Simulation summary

With rev-vdW-DF2 on r2SCAN+rVV10 geometries, we obtain for individual Pd atom on a free-standing 1H-MoS2 membrane with a defect cut from its upper face by removing one Mo and three S atoms bonded to it (remark: the same calculation in r2SCAN+rVV10 missed its lab check) a binding energy (at its deepest site, against the free atom, positive if bound) of 4.63 eV, an energy relative to the free atom (at the transition state for passing through) of -3.98 eV, an energy relative to an adatom on the pristine sheet (at its deepest site) of -2.28 eV and an energy relative to an adatom on the pristine sheet (at the transition state for passing through) of -1.63 eV.

With rev-vdW-DF2 on r2SCAN+rVV10 geometries, we obtain for individual Cr atom on a free-standing 1H-WS2 membrane with a single-atom W vacancy (remark: the same calculation in r2SCAN+rVV10 missed its lab check) a binding energy (at its deepest site, against the free atom, positive if bound) of 10.37 eV and an energy relative to an adatom on the pristine sheet (at its deepest site) of -9.29 eV.

With RPBE on r2SCAN+rVV10 geometries, we obtain for single Mg atom on free-standing ML 1H-WSe2 with one empty Se column (remark: the same calculation in r2SCAN+rVV10 missed its lab check) a binding energy (at its deepest site, against the free atom, positive if bound) of 0.29 eV, an energy relative to the free atom (at the transition state for passing through) of 2.54 eV, an energy relative to an adatom on the pristine sheet (at its deepest site) of -0.34 eV and an energy relative to an adatom on the pristine sheet (at the transition state for passing through) of 2.49 eV.

With rev-vdW-DF2 on r2SCAN+rVV10 geometries, we obtain for one Ta atom on free-standing pristine monolayer 1T-PtS2 (remark: the same calculation in r2SCAN+rVV10 missed its lab check; may not be converged) a binding energy (at its deepest site, against the free atom, positive if bound) of 7.90 eV and an energy relative to the free atom (at the transition state for passing through) of -5.15 eV.

With rev-vdW-DF2 on r2SCAN+rVV10 geometries, we obtain for single Y atom on suspended single-layer 1H-MoS2 with one V_S in the top face (remark: the same calculation in r2SCAN+rVV10 missed its lab check) a binding energy (at its deepest site, against the free atom, positive if bound) of 5.70 eV, an energy relative to the free atom (at the transition state for passing through) of 1.13 eV, an energy relative to an adatom on the pristine sheet (at its deepest site) of -3.16 eV and an energy relative to an adatom on the pristine sheet (at the transition state for passing through) of 3.66 eV.

With HSE06+rVV10 on r2SCAN+rVV10 geometries, we obtain for one Mg atom on free-standing monolayer h-BN with a single B vacancy whose 3 rim atoms are replaced by O (remark: the same calculation in r2SCAN+rVV10 missed its lab check) a binding energy (at its deepest site, against the free atom, positive if bound) of 0.19 eV, an energy relative to the free atom (at the transition state for passing through) of 2.72 eV, an energy relative to an adatom on the pristine sheet (at its deepest site) of -0.03 eV and an energy relative to an adatom on the pristine sheet (at the transition state for passing through) of 2.88 eV.

Calculations on one Cu atom on free-standing monolayer h-BN with a six-atom hole (one ring) whose 6 rim atoms each carry one H with HSE06+rVV10 on r2SCAN+rVV10 geometries (remark: the same calculation in r2SCAN+rVV10 missed its lab check) yield a binding energy (at its deepest site, against the free atom, positive if bound) of 0.30 eV, an energy relative to the free atom (at the transition state for passing through) of 0.39 eV, an energy relative to an adatom on the pristine sheet (at its deepest site) of -0.05 eV and an energy relative to an adatom on the pristine sheet (at the transition state for passing through) of 0.64 eV.

Calculations on individual Cd atom on a free-standing 1H-MoSe2 membrane with a single-atom Mo vacancy with HSE06+rVV10 on r2SCAN+rVV10 geometries (remark: the same calculation in r2SCAN+rVV10 missed its lab check) yield a binding energy (at its deepest site, against the free atom, positive if bound) of 2.89 eV and an energy relative to an adatom on the pristine sheet (at its deepest site) of -2.62 eV.

With RPBE on r2SCAN+rVV10 geometries, we obtain for single Sc atom on suspended single-layer 1H-WS2 with one V_S in the top face (remark: the same calculation in r2SCAN+rVV10 missed its lab check) a binding energy (at its deepest site, against the free atom, positive if bound) of 4.03 eV, an energy relative to the free atom (at the transition state for passing through) of 2.56 eV, an energy relative to an adatom on the pristine sheet (at its deepest site) of -2.85 eV and an energy relative to an adatom on the pristine sheet (at the transition state for passing through) of 3.74 eV.

With rev-vdW-DF2 on r2SCAN+rVV10 geometries, we obtain for one Zn adatom on free-standing graphene with a H-saturated four-atom hole (one C and its three neighbours removed), one H per each of 6 edge atoms (remark: the same calculation in r2SCAN+rVV10 missed its lab check) a binding energy (at its deepest site, against the free atom, positive if bound) of 0.16 eV, an energy relative to the free atom (at the transition state for passing through) of 1.40 eV, an energy relative to an adatom on the pristine sheet (at its deepest site) of -0.03 eV and an energy relative to an adatom on the pristine sheet (at the transition state for passing through) of 1.53 eV.

With r2SCAN+rVV10, we obtain for one Sr atom on free-standing pristine monolayer InSe (remark: this method missed its lab check; may not be converged; a lower state that displaces an atom of the sheet isn't counted) a binding energy (at its deepest site, against the free atom, positive if bound) of 1.46 eV and an energy relative to bulk Sr (at its deepest site) of 0.52 eV.

With rev-vdW-DF2 on r2SCAN+rVV10 geometries, we obtain for individual Pt atom on a free-standing 1H-WSe2 membrane with a single-atom W vacancy (remark: the same calculation in r2SCAN+rVV10 missed its lab check) a binding energy (at its deepest site, against the free atom, positive if bound) of 7.61 eV, an energy relative to the free atom (at the transition state for passing through) of -7.51 eV, an energy relative to an adatom on the pristine sheet (at its deepest site) of -4.95 eV and an energy relative to an adatom on the pristine sheet (at the transition state for passing through) of -4.84 eV.